Simulation summary

interfacial P in the Cu(111)/Ti-TiN(111) coincidence interface (Ti-terminated TiN), preferred site, area per solute 0.66 nm², surface cell ratio 4:3, relative rotation 30°, residual TiN strain -2.4% / -2.4% by r²SCAN (remark: an idealized interface, with no sites tried inside the TiN) → shortest P-Cu distance from the solute 2.33 Å, shortest P-Ti distance from the solute 2.61 Å, Bader charge of the P solute -1.02 e, Voronoi volume of the P solute 12.0 Å³